LDA run on non-polar orthorhombic (Pbcn) HfO2 with In on 3.12% of the cation sites and Ta on 3.12% of the cation sites, stress-free, one quasi-random Hf30InTaO64 cell (remark: not checked against measurements) finished: total energy relative to the ferroelectric orthorhombic phase (Pca21) = 111.9 meV per formula unit
r2SCAN+rVV10 run on originally adsorbate-free amorphous HfO2 following oxygen-to-bromine exchange (0.8 O removed per nm², 2 Br added per O removed), 1.20 nm² cell (remark: one patch of a glass that a learned potential made) finished: average Bader charge on added Br atoms coordinated to 2 Hf = -0.65 e, mean bonded Br-Hf interatomic distance, added Br attached to 2 Hf = 2.748 Å
ωB97M-V/SMD//B3LYP-D4 run on the third intermediate in the aqueous cleavage of the Si-N bond of SiF3-NHSiH3 (a cluster model of silicon nitride) by HF with HCl, 3 further explicit waters, etchant at 1 mol/L, its parts already together, associative path; at this point: adduct finished: Si-N Wiberg bond order (bond to the leaving group) = 0.46, IAO charge on the central Si atom = 1.98 e, IAO partial charge of the leaving nitrogen atom = -0.94 e, Si-O Wiberg bond order (new bond) = 0.39
harmonic transition-state theory on RPBE//rev-vdW-DF2 run on ligand-loss step Al(CH3CH(CH2)CH3)3Cl(ad) → Al(CH3CH(CH2)CH3)2Cl(ad) + CH3CH(CH2)CH3(ad) on the Al-terminated Al3Ti(110) slab (remark: no saddle, as the path falls straight to the products) finished: log10 of the forward rate constant in s⁻¹ at 200 °C = 8.4, log10 of the forward rate constant in s⁻¹ at 300 °C = 9.2, log10 of the forward rate constant in s⁻¹ at 400 °C = 9.7, log10 of the reverse rate constant in s⁻¹ at 300 °C, per site at unit coverages = 7.1
HSE06 on r2SCAN geometries run on amorphous In-Zn oxide (In:Zn = 1:3), O atom (neighbours Zn at 1.97 Å (which has 5 O), In at 2.06 Å (3 O), In at 2.28 Å (6 O); 3.36 Å from the defect) at an O vacancy (charge +1; the missing O was bonded to 2 In and 2 Zn; nearest metals In at 1.8 Å, In at 2.3 Å, Zn at 2.5 Å, Zn at 2.9 Å and Zn at 2.9 Å) (remark: not checked against measurements; a learned potential made the glass; it may ionize in a larger cell; this form is never the stable one in HSE06) finished: isotropic component of the ¹⁷O hyperfine tensor = -45.6 MHz, smallest-magnitude principal value of the ¹⁷O hyperfine tensor = -30.7 MHz, intermediate-magnitude principal value of the ¹⁷O hyperfine tensor = -31.1 MHz, largest-magnitude ¹⁷O A-tensor principal component = -75.2 MHz
r2SCAN + T-matrix and Boltzmann transport run on 4H-SiC (P63mc), Ta on Si's site, 4H polytype, quasi-cubic (k) Si site, charge +1, no free-carrier scattering, averaged over directions (remark: this method missed its lab check on dopants that give free carriers; the defect's scattering is probably a little low) finished: critical defect concentration for a 10% drop in κL at 300 K = 8.6e+17 cm⁻³, critical defect concentration for a 50% drop in κL at 300 K = 2.9e+19 cm⁻³
ωB97M-V//ωB97X-D3(BJ) run on dissociative electron attachment to gas-phase InH3(C2H4) yielding H⁻ and InH2(C2H4) (remark: not checked against measurements) finished: thermodynamic threshold (T = 0 K) = 2.27 eV
harmonic transition-state theory on r2SCAN+rVV10//rev-vdW-DF2 run on the reaction Ir(MeCp)(cod)* + H* → Ir(cod)* + MeCpH* on Ir(111), MeCpH: 1-methylcyclopentadiene, cod: 1,5-cyclooctadiene (remark: the same calculation in rev-vdW-DF2 missed its lab check on barriers; the saddle is only one stage's, and another may be higher; DFT didn't follow the whole path) finished: log10 of the forward rate constant in s⁻¹ at 200 °C, per site at unit coverages = 3.5, log10 of the forward rate constant in s⁻¹ at 300 °C, per site at unit coverages = 5.1, log10 of the forward rate constant in s⁻¹ at 400 °C, per site at unit coverages = 6.2, log10 of the reverse rate constant in s⁻¹ at 300 °C, per site at unit coverages = -16.4
r2SCAN run on Al substituting for Cu at the coincidence interface of Al-terminated θ-CuAl2(001) with O-terminated α-quartz SiO2(0001), one antisite atom per 1.08 nm², matched at 3:5 surface cells, rotated by 15°, SiO2 strained by 3.5% and -0.4% (remark: this method missed its lab check; an idealized interface, with no sites tried inside the SiO2; the partner has distorted; the conductor would break within itself first; the fracture surfaces are metastable; the bare oxygen-rich face may have a lower form) finished: Rice–Wang change in the work of separation per antisite atom on the CuAl2 fracture surface (negative if embrittling) = 0.14 eV, work-of-separation change per unit area with the antisite atom on the CuAl2 fracture surface = 0.02 J/m2
ωB97M-V//r2SCAN+rVV10 run on amorphous Si3N4 film surface with NH2 and NH site densities of 4.3 and 4.3 nm⁻², respectively, HfCl4 adsorbed on a full inhibitor layer of 2,2,6,6-tetramethyl-3,5-heptanedione (enol) (bound by Hthd + NH2* → C11H19O2* + NH3; 1.7 per nm²), less one molecule per cell,, 1.16 nm² cell (remark: not checked against measurements; one patch of a glass that a learned potential made; the reference layer relaxed to a lower form; the slab has a lower form) finished: energy change on adsorption of the intact molecule (negative if bound) = -2.26 eV
PBEsol ΔSCF on r2SCAN geometries run on m-ZrO2(010) with TiN(001) top and bottom electrodes and 5.5 additional O atoms per nm², Zr atom (bonded to 7 O at 2.09 to 2.39 Å; 2.3 Å from the defect's centre; 3.1 Å into the monoclinic ZrO2(010) from the electrode's outer plane) at an O vacancy (2.0 Å into the monoclinic ZrO2(010) from the electrode's outer plane) in a stack (remark: atoms' shifts narrowly missed their lab check; one small model of the interface; includes a wider rearrangement of the stack; atoms move off their sites; the defect has rebonded away from its first site; without the defect, a final state screened by an electron from the metal, up to 1 eV under the poorly screened one; a final state screened by an electron from the metal, up to 1 eV under the poorly screened one) finished: ΔEB(Zr 3d) relative to the same atom in the defect-free system = 0.16 eV, initial-state term of ΔEB(Zr 3d) relative to the same atom in the defect-free model = 0.24 eV, contribution of final-state screening to the zirconium 3d XPS shift compared with the same atom without the defect = -0.08 eV
r2SCAN run on a-InGaZnO (In:Ga:Zn = 4:1:1), Ga atom (bonded to 5 O; 3.02 Å from the defect) at an O vacancy holding one H (charge -1; as H on metal; the missing O was bonded to 3 In and 1 Ga; nearest metals In at 1.6 Å, In at 1.7 Å, In at 2.5 Å, In at 3.3 Å and In at 3.4 Å) (remark: not checked against measurements; a learned potential made the glass; it may ionize in a larger cell; metals trap two of the electrons, and in HSE06 such forms are almost never as stable as charge +1; without the cell's charged background, about 0.2 eV higher per unit of positive charge; with the core hole its sign may differ) finished: Ga 1s binding energy shift in the initial-state approximation, relative to the Ga mean in the pristine film = 0.27 eV, Ga 1s binding energy shift in the initial-state approximation, relative to the same atom without the defect = 0.02 eV
LAK on r2SCAN geometries run on low-density non-crystalline InGaZnO4 (mass density 5.24 g/cm³), Ga atom (bonded to 5 O; 3.05 Å from the defect) at interstitial H (charge -1; as a hydroxyl; nearest metals Ga at 2.4 Å, Zn at 2.8 Å, In at 2.9 Å, Ga at 3.0 Å and Ga at 3.2 Å) (remark: such values missed their lab check; a learned potential made the glass; it may ionize in a larger cell; metals trap two of the electrons, and in HSE06 such forms are almost never as stable as charge +1; includes a lasting rearrangement of the glass; the sign means little, as η is near 1) finished: ⁷¹Ga C_Q = -15.3 MHz
r2SCAN+rVV10 run on Hf0.5Zr0.5O2 in the tetragonal P42/nmc phase with 6.25% cerium substitution on the cation sublattice, clamped to the polar phase's (111) plane at -1% biaxial strain, in its own lowest orientation, one quasi-random Hf15Zr15Ce2O64 cell finished: average Born effective charge of Ce = 5.38 e, average Born effective charge of Hf = 5.35 e, average Born effective charge of Zr = 5.44 e, average Born effective charge of O = -2.70 e
rev-vdW-DF2 run on solid Bi(OtBu)3, molecular crystal, space group P63, 6 formula units per primitive cell (remark: this method missed its lab check on differences between like compounds) finished: ΔE_ZPE (gas minus crystal) = -4.1 kJ mol⁻¹
r2SCAN run on wurtzite AlN, (0001) film at 0% biaxial strain, uniform polarization reversal through the layered hexagonal structure finished: spontaneous polarisation along c, taken as half the switched charge = 134.7 μC/cm²
transition-state theory on rev-vdW-DF2//r2SCAN+rVV10 run on a-TiO2 with an OH site density of 4.1 sites/nm², reaction HfCl4 → HfCl3* + Cl*, 1.46 nm² cell, gas at 10 Pa (remark: this method missed its lab check on sticking probabilities; one patch of a glass that a learned potential made) finished: log10 of the forward rate constant from the adsorbed state (s⁻¹) at 250 °C = 6.3
PBEsol run on rutile-phase TiO2 containing 2 La in place of Ti and 1 vacant O site per 8 formula units, lowest arrangement found, (110) film at -2% biaxial strain, space group P1 (remark: not checked against measurements; the rutile cell is probably only metastable; the rutile cell is partly reconstructed; for one orientation of the dopants) finished: total-energy difference (strained minus stress-free cell) = 19.3 meV per formula unit, average in-plane normal stress (positive in tension) = -4.2 GPa
harmonic transition-state theory on optB88-vdW//rev-vdW-DF2 run on step in which adsorbed CH3C(C)C(CH)(CH3)O and adsorbed O react to give adsorbed CH3C(C)C(C)(CH3)O and adsorbed OH on Ru(0001) (remark: the same calculation in rev-vdW-DF2 missed its lab check on barriers) finished: log10 of the forward rate constant in s⁻¹ at 200 °C, per site at unit coverages = -1.9, log10 of the forward rate constant in s⁻¹ at 300 °C, per site at unit coverages = 0.8, log10 of the forward rate constant in s⁻¹ at 400 °C, per site at unit coverages = 2.7, log10 of the reverse rate constant in s⁻¹ at 300 °C, per site at unit coverages = 3.5
ωB97M-V with measured sublimation enthalpies and rev-vdW-DF2's formation energy of the solid run on reaction Al(CH3CH(CH2)CH3)3(g) + Ni(EtCp)2(g) → NiAl(s) + 2 cyclo[C(CHCH3)CHCHCHCH](g) + 3 CH3C(CH2)CH3(g) + 5/2 H2(g) (remark: this method missed its lab check) finished: 298 K reaction enthalpy = 2.34 eV
ωB97X-D3(BJ) run on gas-phase reaction Al(CH3)3 + Si(OCH3)(OSiH3)3 → Al(CH3O)(CH3)2 + Si(CH3)(OSiH3)3, second reactant: a molecular model of a methoxy group; surface modeled: silica finished: reacting Al-C bond length in reactant 1 = 1.96 Å, BO_Mayer(Al–C) of the reacting bond in reactant 1 = 1.05, Hirshfeld stockholder charge of the first reactant's aluminum atom = 0.59 e, R_Si–O (reacting bond in reactant 2) = 1.62 Å, Mayer bond order of the reacting Si-O bond in the second reactant = 1.24, reaction-site Si charge in the second reactant from Hirshfeld population analysis = 0.6 e
optB88-vdW//rev-vdW-DF2 run on incoming Cl atom adsorbed on Rh(111) with 15.9 Si per nm² already on the surface, 1.01 nm² cell (remark: the same calculation in rev-vdW-DF2 missed its lab check on clean surfaces) finished: adsorbate binding energy (negative = attractive) = -2.79 eV, change in E_ads with respect to the pristine surface (positive = less strongly bound) = 0.72 eV
HSE06 run on H_i at the SiO2/Al0.25Ga0.75N interface for both polarities of Al0.25Ga0.75N, 4.8 Å into the Al0.25Ga0.75N from interface 2, the N face, (000-1), of Al0.25Ga0.75N against SiO2, bonded to 1 N at charge +1, bonded to 2 Al + 1 Ga at charge -1 (remark: one site in one model; this method missed its lab check) finished: Fermi contact coupling of 1H at the atom carrying the most spin, charge state 0 = 1164.3 MHz
transition-state theory on HSE06-D3(BJ)//r2SCAN+rVV10 run on amorphous SiO2 with 4.1 OH per nm², reaction O-H* + SiMe(NMe2)3 → O-SiMe(NMe2)2* + HNMe2 (SiMe(NMe2)3 = tris(dimethylamino)(methyl)silane), 1.45 nm² cell, gas at 10 Pa (remark: r2SCAN+rVV10 missed its lab check on sticking probabilities; one patch of a glass that a learned potential made; the slab has a lower form) finished: Arrhenius activation energy for reaction from the adsorbed state (250 °C) = 0.93 eV, log10 of the forward rate constant from the adsorbed state (s⁻¹) at 250 °C = 3.1, common logarithm of the rate coefficient for the reverse process (per second) at 250 °C = -1.8, base-10 logarithm of the reactive sticking coefficient, 250 °C = -5.9